Simulation summary

Compound	Symmetry	System	Functional	Remark	¹⁷⁷Hf isotropic hyperfine parameter a$_{iso}$ [MHz]	Axial part (A∥ − A$_{iso}$)/2 of the ¹⁷⁷Hf hyperfine tensor [MHz]
monoclinic HfO2	P21/c	interstitial Hf, charge +1, spin 1/2, about C1 symmetry, nucleus: Hf with 7 O at 2.11 to 2.26 Å and 1 Hf at 2.72 Å, 2.72 Å from the atom with the most spin	DD-PBE0 on HSE06 geometries	hardly checked against measurements for such a metal; the orbital term is left out, and may be large; the isotropic part lacks core polarization	82.4	12.8